Calculated properties

compound, case, method, remark, result
SiH3(NiPr2) adsorption on TiN(111) carrying a complete O overlayer in the positions of the next N plane, "non-dissociative adsorption, θ = 1.08 nm⁻²", rev-vdW-DF2, "an idealized termination; at best metastable, as a reacted form is lower in r2SCAN+rVV10; a bond of the surface opens", shortest bond from adsorbate N to surface Ti 2.17 Å
"Sn(NMe2)4 adsorbed on chlorinated rutile TiO2(110), with 2.6 terminal Cl and 2.6 bridging Cl per nm²", "non-dissociative adsorption, θ = 0.87 nm⁻²", r²SCAN+rVV10, "the gap nearly closes, so it's sensitive to the cell and method; a bond of the surface opens", shortest bond from adsorbate N to surface Ti 2.15 Å; largest change in Sn-N bond length on adsorption 0.188 Å; largest change in C-N bond length on adsorption 0.042 Å; largest change in C-H bond length on adsorption -0.010 Å
Al(NMe2)3 adsorbed on bare C54-TiSi2(001), "non-dissociative adsorption, θ = 0.64 nm⁻²", rev-vdW-DF2, "the thin slab distorts; the surface is metastable, as it has a lower form", shortest bond from adsorbate N to surface Ti 2.27 Å
NH2 adsorbed on the clean Ti(0001) surface, "non-dissociative adsorption, θ = 0.84 nm⁻²", rev-vdW-DF2, "the program warned about an electronic state; at best metastable, as a reacted form is lower in r2SCAN+rVV10", shortest bond from adsorbate N to surface Ti 2.19 Å